Calculations on C on Si's site next to Hf on Si's site in beta-Si3N4 in P63/m (charge -2, C1 symmetry, local vibrational mode: the highest of 2, mainly a stretch of N-C) with RPBE at r²SCAN's lattice yield a wave number within the harmonic approximation of 1466 cm⁻¹.
Calculations on the gas-phase reaction e + ReOF3 → ReOF2 + F⁺ + 2e with CCSD(T)//ωB97X-D3(BJ) (remark: not checked against measurements) yield a thermochemical threshold Eth(0 K) of 21.31 eV.
Calculations on the Sb–Cs pair (neutral atoms, isolated) (lowest state identified, spin-unrestricted SCF) with scalar-relativistic r²SCAN (remark: spin-contaminated, so the true ground state's may differ) yield a number of excess majority-spin electrons at a distance of 0.4 Å of 0.00, a number of excess majority-spin electrons at a distance of 0.6 Å of 0.00 and a number of excess majority-spin electrons at a distance of 0.9 Å of 0.00.
With r²SCAN, we obtain for interstitial Mo in diamond cubic Si in Fd-3m (in its lowest form at each charge) an Ω_rel at q = 0 of 2.9 Å³, a slope of the defect formation energy versus biaxial strain in the (001) plane (tensile positive) for charge state 0 of -22 meV/% and a formation energy change per unit tensile strain under [110] uniaxial stress, defect charge 0 of -10 meV/%.
Calculations on [100](010) slip in NbAs (niobium arsenide) in I4_1md (interplanar spacing 1.73 Å at the slip plane) with LDA on r²SCAN geometries (remark: not checked against measurements) yield an unstable stacking fault energy γ_usf with in-plane relaxation also allowed of 2193 mJ/m².
Calculations on an O vacancy in amorphous In-Ga-Zn oxide (In:Ga:Zn = 3:1:2) (168-atom sample no. 3) with HSE06 (relaxed in HSE06) + transition-state theory with r²SCAN prefactors (remark: a learned potential made the glass; not checked against measurements; corrected for the glass's own relaxation) yield an Ea(D) of the defect (q = +2, 100–400 °C) of 1.44 eV and a log10 of the pre-exponential factor of the diffusion coefficient in cm²/s, q = +2, from 100 to 400 °C of -1.0.
With B2GP-PLYP-D3(BJ)//ωB97X-D3(BJ), we obtain for ion-pair production in the gas phase (e + W(C2H4)(CO)5 → CO⁺ + W(C2H4)(CO)4⁻ + e) (remark: not checked against measurements) a thermochemical threshold Eth(0 K) of 14.00 eV.
With PBEsol on r²SCAN geometries, we obtain for one impact of a neutral 15 eV Ar atom on bare W(110) (incident along the normal, aimed at a point 0.1 Å from the middle of the widest gap between the top atoms, on a line that passes 1.57 Å from W at the top and 1.73 Å from W at the top, slab at 0 K, at the moment of the greatest force on the projectile) (remark: not checked against measurements; one trajectory, not a mean) a potential energy U, with U = 0 for the slab at rest and the projectile infinitely far away of 11.15 eV.
With HSE06 on r²SCAN geometries, we obtain for an In atom (bonded to 5 O; 3.80 Å from the defect) at interstitial H (charge -1; as H on metal; nearest metals Zn at 1.8 Å, In at 1.8 Å, In at 2.8 Å, Ga at 2.9 Å and In at 3.0 Å) in amorphous In-Ga-Zn oxide (In:Ga:Zn = 4:1:1) (remark: such values missed their lab check, which had only other elements; a learned potential made the glass; usually not the lowest form at this charge) an indium-115 quadrupolar coupling C_Q of 332 MHz.
Calculations on an Rh atom occupying an Nb site in amorphous Ni60Nb40 (averaged over sites) with r²SCAN (remark: a learned potential made the glass) yield a net atomic charge of Rh from Bader analysis of -0.77 e, a Rh Bader volume of 17.9 Å³, a Rh magmom of 0.0 Bohr magnetons and a nearest-neighbor distance of Rh of 2.61 Å.
Calculations on oxygen interstitial in a-In2O3 (site optimized at q = 0 to a peroxide unit, with In neighbors 2.22, 2.28 and 2.34 Å from one O and 2.15 and 2.51 Å from the other) with HSE (remark: a learned potential made the glass; not checked against measurements, and a related check on crystals missed; a single hole may be bound too weakly; one site in one model) yield an effective electron–electron correlation energy U of -0.49 eV.
Calculations on the band of the C-H stretch of CH bonded to two C and Ru (the higher in wavenumber of 2 such; 3 modes per cell) at the reacting site after the step aniline → NHPh* + H* (aniline dissociates at a bond to H) on Ru(0001) with no preadsorbed species (A_cell = 1.0 nm²) with GGA-PBEsol (remark: the product may have lower forms) yield a d_avg of the bonds involved in the stretching mode of 1.097 Å.